Simulation summary

Crystal  Space group  Case  Theory  Remark  Result
O3 Sb2  Pccn  substitutional Fe on the Sb site  DFT-HSE06  further charges may be stable  trap level E_t − E_v (+/0) 0.15 eV; trap depth E_c − E_t (+/0) 3.04 eV; trap level E_t − E_v (0/−) 0.82 eV; trap depth E_c − E_t (0/−) 2.37 eV; trap level E_t − E_v (−/3−) 3.15 eV; trap depth E_c − E_t (−/3−) 0.05 eV
Yb2O2(CN2)  P-3m1  (10-10) surface, ending in half a plane of CN2 over YbO, from the bulk band edges  DFT-r2SCAN  -  electron affinity χ 5.16 eV
C4H14MnN8O6  P-1  (010)-oriented surface, top layer O (out of HO), then H (out of HO) and H, from the bulk band edges  r²SCAN+rVV10  -  ionisation energy 5.48 eV
As1 Mg1 P1 Sn1  I2_12_12_1  Mg on the Sn site, in the growth that favours it most  r²SCAN+rVV10 with HSE06 band edges  further charges may be stable  E_f(q = -1, E_F = E_VBM) 2.62 eV; E_f(q = -2, E_F = E_VBM) 3.35 eV
C1 O1 Y4  P2/m  -  r²SCAN+rVV10  -  computed E_gap 0.00 eV
Ag1 La1 Sb2  P4/nmm  (100)-oriented surface, top layer Ag1 La1 Sb2, then Ag1 La1 Sb2  r²SCAN+rVV10  -  E_vac − E_F 3.92 eV
Br4 O1 Ta1 Tl1  C2  -  r²SCAN+rVV10  -  E_hull 0.0 meV/atom; cohesive energy per atom 4.25 eV/atom; volumetric mass density 6.38 g/cm^3; formation energy per atom including spin-orbit coupling -1.445 eV/atom
Mg1 O9 Sr3 Ta2  P-3m1  (0001)-oriented surface, top layer a half layer of Mg, then SrO3, from the bulk band edges  DFT-HSE06  -  ionisation energy 4.99 eV